DFT results

HgCd5S3Se3 (P3m1) by WC → directional harmonic mean hole mass ⟨1/mh*⟩⁻¹ 0.168 mₑ
NaGaPH (P3m1) by TASK (remark: doubtful) → directional harmonic mean hole mass ⟨1/mh*⟩⁻¹ 0.292 mₑ
Cs2Al2As2S (C2/m) by mBJ → directional harmonic mean hole mass ⟨1/mh*⟩⁻¹ 0.659 mₑ
NaMgSb (F-43m) by DFT (PBEsol) → directional harmonic mean hole mass ⟨1/mh*⟩⁻¹ 0.222 mₑ, GH 20.91 GPa, isotropic Young's modulus in the Voigt–Reuss–Hill (VRH) scheme 52.10 GPa, elastic constant C11 62.27 GPa, elastic constant C12 20.12 GPa